Simulation summary

## 2H-MoS2 [P63/mmc], Si on Mo's site
DD-RSH-CAM results
(-/2-) double acceptor level below the conduction band: 0.60 eV

## sapphire (alumina), nitrogen–gallium complex (N_O–Ga_Al), charge +2, spin 1/2, about C1 symmetry, nucleus: O with 3 Al at 1.87 to 2.06 Å and 1 Ga at 2.01 Å, 2.54 Å from the atom with the most spin
HSE06 results
PAW-sphere p spin population of the atom: 0.042 electrons